Simulation summary

With r2SCAN, we obtain for orthorhombic Y₃CuO (Cmcm) (non-spin-polarized) a formation energy of -1.3 eV per atom.

Calculations on triclinic Ba(C₆H₄O₂N)(NO₃) (P1̄) with r2SCAN+rVV10 yield a formation energy of -0.7 eV per atom.

With r2SCAN+rVV10, we obtain for SrCaSi (Pnma) a formation energy of -0.6 eV per atom.

Calculations on trigonal Cd₃Te₂S (P3m1) with r2SCAN+rVV10 yield a formation energy of -0.6 eV per atom.